{"formula": "bare Co(0001) slab", "case": "dicarbonyl(cyclopentadienyl)cobalt adsorbed on a full inhibitor layer of (dimethylamino)trimethylsilane (bound by SiMe3(NMe2) → SiC5H14N* + ½ H2; 2.0 per nm²), less one molecule per cell,, lateral cell area: 1.47 nm²", "xc": "transition-state theory on r2SCAN+rVV10", "remark": "not checked against measurements; with estimated vibrations", "Arrhenius activation energy of molecular desorption at 250 °C [eV]": 2.82, "log10 of the frequency factor for molecular desorption in s⁻¹ at 250 °C": 18.7, "decadic logarithm of the molecular desorption rate constant in s⁻¹ at 150 °C": -15.0, "decadic logarithm of the molecular desorption rate constant in s⁻¹ at 250 °C": -8.5, "decadic logarithm of the molecular desorption rate constant in s⁻¹ at 350 °C": -4.2}
{"formula": "pristine TiN(100)", "case": "tris(cyclopentadienyl)lanthanum adsorbed on a full inhibitor layer of aniline (bound by aniline → C6H6N* + ½ H2; 4.5 per nm²), lateral cell area: 1.78 nm²", "xc": "transition-state theory on optB88-vdW//r2SCAN+rVV10", "remark": "not checked against measurements; its electronic state is in doubt; with estimated vibrations", "Arrhenius activation energy of molecular desorption at 250 °C [eV]": 0.88, "decadic logarithm of the molecular desorption rate constant in s⁻¹ at 150 °C": 7.1, "decadic logarithm of the molecular desorption rate constant in s⁻¹ at 250 °C": 9.1, "decadic logarithm of the molecular desorption rate constant in s⁻¹ at 350 °C": 10.4}
{"formula": "bare Pt(111) slab", "case": "(2,4-dimethylpentadienyl)(ethylcyclopentadienyl)ruthenium adsorbed, lateral cell area: 1.07 nm²", "xc": "transition-state theory on rev-vdW-DF2//r2SCAN+rVV10", "remark": "this method missed its lab check on desorption; its electronic state is in doubt; the adsorbed molecule has a nearly broken bond", "Arrhenius activation energy of molecular desorption at 250 °C [eV]": 2.56, "decadic logarithm of the molecular desorption rate constant in s⁻¹ at 150 °C": -10.2, "decadic logarithm of the molecular desorption rate constant in s⁻¹ at 250 °C": -4.4, "decadic logarithm of the molecular desorption rate constant in s⁻¹ at 350 °C": -0.4, "decadic logarithm of the molecular desorption rate constant in s⁻¹ at 450 °C": 2.4}
{"formula": "β-Si3N4(0001) with 6.0 OH and 6.0 NH per nm², carrying the product of O-H* + Mo(PhEt)2 → O-Mo(PhEt)(PhEt·H)*", "case": "H2 adsorbed, lateral cell area: 1.50 nm²", "xc": "transition-state theory on optB88-vdW//r2SCAN+rVV10", "remark": "not checked against measurements; the reference surface relaxed to a lower form; the slab has a lower form", "Arrhenius activation energy of molecular desorption at 250 °C [eV]": 0.01, "decadic logarithm of the molecular desorption rate constant in s⁻¹ at 150 °C": 12.6, "decadic logarithm of the molecular desorption rate constant in s⁻¹ at 250 °C": 12.7, "decadic logarithm of the molecular desorption rate constant in s⁻¹ at 350 °C": 12.7, "decadic logarithm of the molecular desorption rate constant in s⁻¹ at 450 °C": 12.7}
{"formula": "native oxide of molybdenum, modeled as amorphous MoO3 with 4.1 OH per nm²", "case": "bis(ethylcyclopentadienyl)ruthenium adsorbed on a full inhibitor layer of butylphosphonic acid (bound by BuPO3H2 + OH* → PC4H10O3* + H2O; 3.4 per nm²), less one molecule per cell,, lateral cell area: 1.46 nm²", "xc": "transition-state theory on optB88-vdW//r2SCAN+rVV10", "remark": "not checked against measurements; may be too low, as electrons probably enter the slab's coarsely sampled conduction band; one patch of a glass that a learned potential made; the reference layer relaxed to a lower form; with estimated vibrations", "Arrhenius activation energy of molecular desorption at 250 °C [eV]": 1.27, "decadic logarithm of the molecular desorption rate constant in s⁻¹ at 150 °C": 3.1, "decadic logarithm of the molecular desorption rate constant in s⁻¹ at 250 °C": 6.0, "decadic logarithm of the molecular desorption rate constant in s⁻¹ at 350 °C": 8.0}
{"formula": "bare Ru(0001) slab", "case": "tris(acetylacetonato)rhodium adsorbed on a full inhibitor layer of (dimethylamino)trimethylsilane (bound by SiMe3(NMe2) → SiC5H14N* + ½ H2; 1.9 per nm²), less one molecule per cell,, lateral cell area: 1.57 nm²", "xc": "transition-state theory on rev-vdW-DF2//r2SCAN+rVV10", "remark": "not checked against measurements; with estimated vibrations", "Arrhenius activation energy of molecular desorption at 250 °C [eV]": 1.60, "decadic logarithm of the molecular desorption rate constant in s⁻¹ at 150 °C": 3.6, "decadic logarithm of the molecular desorption rate constant in s⁻¹ at 250 °C": 7.3, "decadic logarithm of the molecular desorption rate constant in s⁻¹ at 350 °C": 9.8}
{"formula": "amorphous SiO2 with 4.1 OH per nm², carrying the product of O-H* + Mo(MeCp)(CO)2(NO) → O-Mo(CO)2(NO)* + MeCpH", "case": "H2 adsorbed, lateral cell area: 1.45 nm²", "xc": "transition-state theory on HSE06-D3(BJ)//r2SCAN+rVV10", "remark": "not checked against measurements; one patch of a glass that a learned potential made; the slab has a lower form", "Arrhenius activation energy of molecular desorption at 250 °C [eV]": 0.21, "decadic logarithm of the molecular desorption rate constant in s⁻¹ at 150 °C": 12.4, "decadic logarithm of the molecular desorption rate constant in s⁻¹ at 250 °C": 12.9}
{"formula": "amorphous Al2O3 with 7.2 F per nm²", "case": "tetrakis(tert-butoxo)hafnium adsorbed, 2.22 nm² cell", "xc": "transition-state theory on ωB97M-V//r2SCAN+rVV10", "remark": "not checked against measurements; includes a rearrangement of the surface; one patch of a glass that a learned potential made; the slab has a lower form", "Arrhenius activation energy of molecular desorption at 250 °C [eV]": 2.82, "decadic logarithm of the molecular desorption rate constant in s⁻¹ at 150 °C": -10.0, "decadic logarithm of the molecular desorption rate constant in s⁻¹ at 250 °C": -3.5, "decadic logarithm of the molecular desorption rate constant in s⁻¹ at 350 °C": 0.8, "decadic logarithm of the molecular desorption rate constant in s⁻¹ at 450 °C": 4.0}
{"formula": "bare Cu(111) slab", "case": "tricarbonyl(trimethylenemethane)ruthenium adsorbed on a full inhibitor layer of (dimethylamino)dimethyl(octyl)silane (bound by SiMe2(nOct)(NMe2) → SiC12H28N* + ½ H2; 1.3 per nm²), less one molecule per cell,, lateral cell area: 1.48 nm²", "xc": "transition-state theory on r2SCAN+rVV10", "remark": "not checked against measurements; with estimated vibrations", "Arrhenius activation energy of molecular desorption at 250 °C [eV]": 1.25, "log10 of the frequency factor for molecular desorption in s⁻¹ at 250 °C": 18.1, "decadic logarithm of the molecular desorption rate constant in s⁻¹ at 150 °C": 3.2, "decadic logarithm of the molecular desorption rate constant in s⁻¹ at 250 °C": 6.0, "decadic logarithm of the molecular desorption rate constant in s⁻¹ at 350 °C": 7.9}
{"formula": "Mo(110) with a (2×1) overlayer of 0.5 ML O in threefold hollow sites", "case": "MoO2Cl2 adsorbed on a full inhibitor layer of (dimethylamino)trimethylsilane (bound by SiMe3(NMe2) → SiC3H9* + C2H6N*; 1.1 per nm²), lateral cell area: 1.82 nm²", "xc": "transition-state theory on rev-vdW-DF2//r2SCAN+rVV10", "remark": "not checked against measurements; the inhibitors move aside, over an unknown barrier; with estimated vibrations", "Arrhenius activation energy of molecular desorption at 400 °C [eV]": 2.02, "decadic logarithm of the molecular desorption rate constant in s⁻¹ at 250 °C": -1.6, "decadic logarithm of the molecular desorption rate constant in s⁻¹ at 400 °C": 2.7, "decadic logarithm of the molecular desorption rate constant in s⁻¹ at 550 °C": 5.5}
{"formula": "Si0.5Ge0.5(100), with OH on each dimer's Si and H on its Ge, on alternate sides of the row", "case": "MoO2Cl2 adsorbed on a full inhibitor layer of (dimethylamino)trimethylsilane (bound by SiMe3(NMe2) + H* → SiC3H9* + C2H7N; 3.3 per nm²), less one molecule per cell,, 1.22 nm² cell", "xc": "transition-state theory on HSE06-D3(BJ)//r2SCAN+rVV10", "remark": "not checked against measurements; one random arrangement of the alloy; with estimated vibrations", "Arrhenius activation energy of molecular desorption at 400 °C [eV]": 0.93, "decadic logarithm of the molecular desorption rate constant in s⁻¹ at 250 °C": 8.9, "decadic logarithm of the molecular desorption rate constant in s⁻¹ at 400 °C": 10.9, "decadic logarithm of the molecular desorption rate constant in s⁻¹ at 550 °C": 12.2}
{"formula": "W(110) with a (2×1) overlayer of 0.5 ML O in threefold hollow sites", "case": "MoO2Cl2 adsorbed on a full inhibitor layer of (dimethylamino)trimethylsilane (bound by SiMe3(NMe2) → SiC3H9* + C2H6N*; 1.2 per nm²), less one molecule per cell,, lateral cell area: 1.70 nm²", "xc": "transition-state theory on optB88-vdW//r2SCAN+rVV10", "remark": "not checked against measurements; with estimated vibrations", "Arrhenius activation energy of molecular desorption at 400 °C [eV]": 1.88, "decadic logarithm of the molecular desorption rate constant in s⁻¹ at 250 °C": 0.1, "decadic logarithm of the molecular desorption rate constant in s⁻¹ at 400 °C": 4.2, "decadic logarithm of the molecular desorption rate constant in s⁻¹ at 550 °C": 6.7}